## orthorhombic Ti2NbWCo8 (Pmm2), -1% isotropic strain within the (010) plane
PBEsol results
remark: doubtful
magnetic moment: 0.14 μB/atom

## orthorhombic Fe2CoPt3Ni2 (Pmmm)
optB88-vdW results
magnetic moment: 1.25 μB/atom

## tetragonal FePdB2 (I-4m2), fixed FeNiB2 cell
PBE results
magnetic moment: 0.17 μB/atom

## B2 DyAl
PBE results
magnetic moment: 2.41 μB/atom

## orthorhombic HfVO4 (Pmc21)
PBEsol results
magnetic moment: 0.16 μB/atom

## monoclinic WMnB8 (P2/m)
LDA results
magnetic moment: 0.06 μB/atom

## tetragonal Sr3Fe2O5Br2 (I4/mmm), +1% isotropic strain within the (001) plane
PBE+D3(BJ) results
remark: not the ground state
magnetic moment: 0.66 μB/atom

## tetragonal Sr2FeNbO6 (P4/mmm), +4.5% isotropic strain within the (110) plane
optB86b-vdW results
magnetic moment: 0.39 μB/atom

## RbBe3FeF9 (P1)
PBE+U results
magnetic moment: 0.29 μB/atom

## ordered CrI0.5Br2.5, ultrathin sheet, -2% equibiaxial in-plane strain
PBE results
magnetic moment: 0.75 μB/atom

## orthorhombic Hf2MoNbO8 (Amm2)
revTPSS results
magnetic moment: 0.08 μB/atom

## tetragonal HfWTi2O8 (P-4m2), (110)-plane biaxial strain: +3%, cell clamped out of plane
PBE results
magnetic moment: 0.12 μB/atom